Ga3AlP4 (P-43m), ruthenium at an interstitial site, ordered alloy; HSE06 (remark: a lower state may be missing; this method missed its lab check); most positive stable charge state 2 e
stibnite antimony trisulfide (Pnma), bromine-on-sulfur substitution, 4c site, 3-fold coordinated by antimony, average site–Sb distance 2.75 Å; HSE06 (remark: this method missed its lab check); most positive stable charge state 1 e; lowest thermodynamically stable charge state -1 e
normal spinel magnesium aluminate, tin-on-magnesium substitution; HSE06 (remark: a further charge may be stable); most positive stable charge state 2 e; lowest thermodynamically stable charge state 0.00 e
Mg3CdTe4 (P-43m), Nb on Mg's site, an ordered alloy; HSE06 (remark: a charge may not be stable); most positive stable charge state 2 e